First-principles data

Within PBEsol, α-ThSi2-type LaGe2 (I41/amd) (+0.5% uniaxial strain along [001]) (remark: without LO-TO splitting) is found to have an ω_max(Γ) of 219 1/cm.
Within SevenNet-l3i5 (machine-learned potential), Ag3CuAl6 (No. 164) (remark: without LO-TO splitting) is found to have an ω_max(Γ) of 283 1/cm.